DFT results

| formula | symmetry | functional | remark | energy of formation [eV/atom] |
|---|---|---|---|---|
| orthorhombic Al$_5$W$_3$ | Pmmm | MACE-MPA-0 (machine-learned potential) | - | 0.01 |
| tetragonal Pd$_2$Ta$_3$ | I4/mmm | DFT-LDA | - | -0.31 |
| cubic TaGe | Fm-3m | r2SCAN meta-GGA | - | 0.08 |
| MoRb2O2S2 | C2/c, #15 | r2SCAN meta-GGA | - | -1.74 |
| LaLu3N2Se2F2 | Cm | PET-MAD-S 1.6 (machine-learned potential) | - | -2.60 |
| tetragonal Sn$_2$PtCuSr | I-4m2 | PET-OMat-S (machine-learned potential) | - | -0.51 |
| orthorhombic RhMoNb$_6$ | Cmmm | PET-MAD-S 1.6 (machine-learned potential) | - | -0.17 |
| Mg4TeS2Se | Pmm2 | optB88-vdW | doubtful: it includes the strain energy of another functional's geometry | -1.39 |
| tetragonal InVZr$_2$ | P4/mmm | PET-OMat-S (machine-learned potential) | - | -0.10 |
| tetragonal YSc$_6$N$_7$ | I4/mmm | GGA-PBEsol | - | -2.00 |
| trigonal ScLaRb$_2$S$_4$ | P-3m1 | GGA-PBEsol | - | -1.80 |
| hexagonal Cu$_3$BaB$_2$ | P6/mmm | PET-MAD-S 1.6 (machine-learned potential) | - | 0.34 |